DFT results

Q: What does ωB97M-V//ωB97X-D3(BJ) give for the product complex of the gas-phase reaction HN(CH3)2 + Si(OH)3(Si(OH)3) → SiH(OH)3 + Si(OH)3(N(CH3)2) (singlet; second reactant: a molecular model of an oxygen vacancy, which is an Si-Si bond; surface modeled: silica) (remark: not checked against measurements)?
A: The ΔH_298 with respect to the isolated reactants is -148.1 kJ mol⁻¹.

Task: estimate the PW6B95-D3(BJ)//ωB97X-D3(BJ) result for the pre-addition complex of MoO₂Br₂ with CH₃OH en route to MoO(CH₃O)(OH)Br₂ in the gas phase (in the singlet electronic state) (remark: not checked against measurements).
Answer: ΔH_298 with respect to the isolated reactants -40.8 kJ mol⁻¹